Crystal, Symmetry, Case, Method, Remark, Result, observed
Si4CSn3, Pmm2, -2% biaxial strain in the (001) plane, PET-MAD-S 1.6 (machine-learned potential), -, volume 21.5 Å³ per atom, -
Ba2Mg2Sb2O, No. 139, -, revTPSS, doubtful: it includes the strain energy of another functional's geometry, energy of formation -1.38 eV per atom, -
Rh2ZnAuBi8, I4/mmm, -, DFT-PBEsol, -, density 11.39 g/cm³; mean distance to the nearest neighbour 2.904 Å; lattice constant a 6.752 Å; lattice constant c 13.69 Å; mean distance from the Au site to its 8 nearest neighbours 2.989 Å, -
Au2HgGeS4, No. 121, -, SCAN, -, energy of formation -0.10 eV per atom, -
SrBaO4, No. 12, -, mBJ, -, calculated band gap 4.42 eV, -
InGaB2As4, P1, +1.5% biaxial strain in the (001) plane, r2SCAN50, -, calculated smallest direct gap 2.783 eV, -
CoGeF4, No. 15, -, DFT-PBEsol, -, energy of formation -1.77 eV per atom, -
COS, R3m, at 4.5 GPa, HSE06+D3, -, mean electron mass 1.21 electron masses, -
Tl2Pd3Se4, No. 69, on the lattice of Tl2Ni3Se4, DFT (LDA), -, calculated band gap 0.00 eV, -
tetramanganese nitride (Mn4N), No. 221, +3% biaxial strain in the (110) plane, hybrid DFT (HSE06), -, net moment 2.76 μB per atom, unstrained Mn4N (Pm-3m): saturation moment per atom = 0.24 μB
Pu4As3P, No. 221, +1% biaxial strain in the (001) plane, DFT-PBEsol, -, "density of states within about 0.2 eV of the Fermi level 3.617 states/eV per atom; spin polarisation near the Fermi level 97.89 %; largest spin moment on one atom 4.643 μB; energy relative to the unstrained cell 3.715 meV/atom; mean in-plane stress, positive in tension 2.308 GPa", -
NiAs-type niobium monosulfide, -, started as NiAs type, DFT (r2SCAN), -, density of states within about 0.2 eV of the Fermi level 0.657 states/eV per atom; mean Fermi velocity 5.362 10⁵ m/s; shear modulus (Hill average) 105.8 GPa; Young's modulus (Hill average) 267.1 GPa; elastic constant C11 265.8 GPa; elastic constant C12 131.0 GPa, -